Calculated properties

Crystal; Space group; Theory; Remark; Result
Ni2Co(PO4)2; P21; Boltzmann equation in r2SCAN+U; without scattering by spins; "lattice thermal conductivity anisotropy κ_max/κ_min at 300 K (r2SCAN+U, BTE) 1.90; lattice thermal conductivity along the least conductive direction at 300 K (BTE, r2SCAN+U) 4.10 W/(m·K); average lattice thermal conductivity at 300 K (r2SCAN+U) 6.00 W/(m·K)"
Cu2CdSiTeS3; Cm, monoclinic; r2SCAN+rVV10; -; "κL along a at 300 K (BTE, r2SCAN) 3.81 W/(m·K); lattice thermal conductivity along the b axis at 300 K (BTE, r2SCAN) 3.38 W/(m·K); c-axis lattice thermal conductivity at 300 K from the Boltzmann transport equation with r2SCAN 3.41 W/(m·K); Λ at κ_cum/κL = 0.5 (r2SCAN phonon BTE, 300 K) 147.8 nm; κL (avg., isotopically pure, 300 K, r2SCAN-BTE) 3.48 W/(m·K); fractional four-phonon contribution to the inverse lifetime of heat-carrying phonons at 300 K from Boltzmann transport theory at the r2SCAN level 15.0 %"
BaMg2S3; Immm; r2SCAN+rVV10; -; "shear elastic modulus 34 GPa; Young's modulus (Y) 86 GPa"
Ti3SiO; Cmcm, orthorhombic; r²SCAN; -; E_form -1.60 eV per atom